Ca5As3 (P63/mcm, hexagonal)
functional: r2SCAN+rVV10
remark: the magnetic order is undecided
magnetic moment: 0.12 μB per atom

NbCuK2Se4 (Fddd, orthorhombic)
functional: HSEsol
magnetic moment: 0.00 μB per atom

Mg3SbP (R3c)
functional: r²SCAN
mass per unit volume: 3.20 g/cc
decomposition energy (negative if stable): 63 meV/atom
cohesive energy (E_coh): 2.82 eV/atom

BaHfTe2 (P63/mmc)
functional: r²SCAN
formation energy per atom: -1.13 eV/atom